Computed values

1. Pt4O4SeS3 (P3m1, trigonal): rVV10 mean electron mass 0.56 electron masses
2. HfSc3Ga2Al2 (C2/m): PBE computed band gap 0.0 eV
3. SnSiGe2 (R3m, rhombohedral), (11-20)-oriented surface, 6.2 Å layer with hydrogen surface passivation: PBE+D3(BJ) ionization potential 4.6 eV
4. layered hexagonal aluminum nitride (P63/mmc, hexagonal), (0001)-oriented surface, 18.8 Å thick film: LDA (remark: doubtful: it includes the strain energy of another functional's geometry) surface energy 1.2 J/m²
5. CaF2-type platinum dialuminide, (111)-oriented surface, 3.4 Å thick film: PW91 work function 4.2 eV
6. VTiSi4 (F222, orthorhombic), (110)-oriented surface, 4.1 Å thick film: PBE work function 4.0 eV
7. rock-salt hafnium carbide, substitutional Mn impurity at the Hf site, 1/16 substitution: MACE-MPA-0 (machine-learned potential) substitution energy 3.9 eV
8. SnSi5Ge5C (Pm, monoclinic): PBEsol energy of formation 0.2 eV per atom